Calculated properties

| compound | symmetry | functional | shear modulus (Hill average) [GPa] | Young's modulus (Hill average) [GPa] | elastic constant C11 [GPa] | elastic constant C12 [GPa] | elastic constant C13 [GPa] |
|---|---|---|---|---|---|---|---|
| carbon disulfide (CS2) | P4_2/mnm | optB88-vdW | 1.77 | 4.90 | 7.30 | 6.94 | 5.94 |